Simulation summary

Compound; Symmetry; System; Method; Result
CaBa4F10; I4/m, no. 87; (101) surface plane, 10.2 Å film; HSE06; ionization potential 8.41 eV
Zr4N5; I4/m, no. 87; -; r2SCAN; formation energy -1.79 eV per atom